Crystal, Symmetry, Functional, Modulus of rigidity [GPa], Tensile modulus [GPa], experiment
TiCuGeAs, No. 129, DFT (r2SCAN), 71, 178, -
Ta3In, P4/mmm, r2SCAN+rVV10, 85, 219, -
Rh2Ir, No. 63, DFT (r2SCAN), 187, 467, -
K3AlO3, No. 12, DFT (r2SCAN), 17, 46, -
chalcopyrite CdSnP2, -, DFT (r2SCAN), 32, 81, -
Sr3Ga2O6, I4/mmm, DFT (r2SCAN), 61, 158, -
HfPtZn2, No. 63, DFT (r2SCAN), 54, 143, -
Sr3PtSn3, No. 12, DFT (r2SCAN), 26, 67, -
CaCrO4, No. 141, r2SCAN+rVV10, 31, 83, -
SrNi4Sn2, No. 140, DFT (PBEsol), 38, 104, -
CdZn7Se8, No. 216, DFT (r2SCAN), 27, 71, -
Sc2FeSi2, No. 12, DFT (r2SCAN), 79, 191, -
TiTa3C4, Pm-3m, DFT (r2SCAN), 233, 564, -
Mg4TiN4, P-1, DFT (r2SCAN), 76, 190, -
CrGe2, No. 139, DFT (r2SCAN), 61, 138, -
Co3InSn2, P6/mmm, DFT (r2SCAN), 66, 164, -
Rh2ZrSi, No. 63, DFT (r2SCAN), 75, 201, -
Ba6SbP3, No. 122, DFT (r2SCAN), 14, 36, -
Fe5SiB2, No. 140, DFT (r2SCAN), 127, 316, -
Hf2CN, No. 166, DFT (r2SCAN), 199, 477, -
PrCuAl3, No. 107, DFT (r2SCAN), 59, 146, -
Mg2Ir5GaB2, P4/mbm, DFT (r2SCAN), 120, 308, -
L21 Fe2MnSi, -, DFT (r2SCAN), 138, 344, -
LiCu3, No. 139, DFT (r2SCAN), 43, 114, -
body-centered cubic V, -, DFT (r2SCAN), 30, 86, "shear modulus 46.8 GPa (bcc), Young's modulus 127.6 GPa (A2)"
Ti3ZnB4, Pmmm, DFT (r2SCAN), 184, 423, -
Bi4Ge3O12, No. 220, DFT (r2SCAN), 45, 108, -
D8m V5Si3, -, DFT (r2SCAN), 130, 323, "shear modulus 101 GPa, Young's modulus 257 GPa (D8m)"
Zr4MnCu, No. 123, DFT (r2SCAN), 43, 112, -
TaPd, No. 129, DFT (r2SCAN), 78, 210, -
BaTe3, No. 113, r2SCAN+rVV10, 20, 49, -
Rb2HfTe3O12, R-3m, DFT (r2SCAN), 85, 207, -